gas-phase ligand exchange between Ti(C<sub>2</sub>H<sub>5</sub>)<sub>2</sub>F<sub>2</sub> and Zn(C<sub>2</sub>H<sub>5</sub>)<sub>2</sub> to form Ti(C<sub>2</sub>H<sub>5</sub>)<sub>3</sub>F and Zn(C<sub>2</sub>H<sub>5</sub>)F by ωB97M-V//ωB97X-D3(BJ) (remark: not checked against measurements) => heat of reaction ΔH at 298 K 107.3 kJ mol⁻¹, Gibbs free energy change for the reaction at 100 °C and 1 bar 106.8 kJ mol⁻¹, Gibbs free energy change for the reaction at 200 °C and 1 bar 106.8 kJ mol⁻¹, Gibbs free energy change for the reaction at 300 °C and 1 bar 106.7 kJ mol⁻¹, Gibbs free energy change for the reaction at 400 °C and 1 bar 106.6 kJ mol⁻¹
protonolysis reaction Sc(CH<sub>3</sub>O)Cl<sub>2</sub>(g) + CH<sub>3</sub>OH(g) → Sc(CH<sub>3</sub>O)<sub>2</sub>Cl(g) + HCl(g) by PW6B95-D3(BJ)//ωB97X-D3(BJ) (remark: the same calculation in ωB97M-V missed its lab check on transition metals' reaction enthalpies) => heat of reaction ΔH at 298 K 29.2 kJ mol⁻¹
Rh(Me-amd)(CO)<sub>2</sub>(g) + CH<sub>3</sub>(g) → Rh(CH<sub>3</sub>NC(CH<sub>2</sub>)NCH<sub>3</sub>)(CO)<sub>2</sub>(g) + CH<sub>4</sub>(g), Me-amd: N,N'-dimethylacetamidinate by PBE0-D3(BJ)//ωB97X-D3(BJ) (remark: the same calculation in ωB97M-V missed its lab check on transition metals' reaction enthalpies) => heat of reaction ΔH at 298 K -38.7 kJ mol⁻¹
gas-phase addition of N<sub>2</sub>H<sub>4</sub> to W((CH<sub>3</sub>)<sub>3</sub>CN)2(N(CH<sub>3</sub>)<sub>2</sub>)2 giving W((CH<sub>3</sub>)<sub>3</sub>CNH)((CH<sub>3</sub>)<sub>3</sub>CN)(N(CH<sub>3</sub>)<sub>2</sub>)2(NH<sub>2</sub>NH) by ωB97M-V//ωB97X-D3(BJ) (remark: not checked against measurements) => heat of reaction ΔH at 298 K -11.4 kJ mol⁻¹, Gibbs free energy change for the reaction at 100 °C and 1 bar 61.6 kJ mol⁻¹, Gibbs free energy change for the reaction at 200 °C and 1 bar 80.2 kJ mol⁻¹, Gibbs free energy change for the reaction at 300 °C and 1 bar 98.4 kJ mol⁻¹, Gibbs free energy change for the reaction at 400 °C and 1 bar 116.2 kJ mol⁻¹
gas-phase ligand exchange between MoOF<sub>4</sub> and Al(C<sub>2</sub>H<sub>5</sub>)<sub>3</sub> to form MoO(C<sub>2</sub>H<sub>5</sub>)F<sub>3</sub> and Al(C<sub>2</sub>H<sub>5</sub>)<sub>2</sub>F by CCSD(T)//ωB97X-D3(BJ) (remark: not checked against measurements) => heat of reaction ΔH at 298 K -110.1 kJ mol⁻¹
gas-phase ligand exchange CuI + Al(N(CH3)2)3 → Cu(N(CH3)2) + Al(N(CH3)2)2I by PW6B95-D3(BJ)//ωB97X-D3(BJ) (remark: not checked against measurements) => heat of reaction ΔH at 298 K 122.7 kJ mol⁻¹
gas-phase ligand exchange between SiH<sub>2</sub>I<sub>2</sub> and TiCl<sub>4</sub> to form SiHClI<sub>2</sub> and TiHCl<sub>3</sub> by r2SCAN-D4//ωB97X-D3(BJ) (remark: not checked against measurements) => heat of reaction ΔH at 298 K 97.0 kJ mol⁻¹
gas-phase ligand exchange between TaH<sub>2</sub>(CH<sub>3</sub>O)<sub>3</sub> and SiH<sub>4</sub> to form TaH<sub>3</sub>(CH<sub>3</sub>O)<sub>2</sub> and SiH<sub>3</sub>OCH<sub>3</sub> by CCSD(T)//ωB97X-D3(BJ) (remark: not checked against measurements) => heat of reaction ΔH at 298 K 59.5 kJ mol⁻¹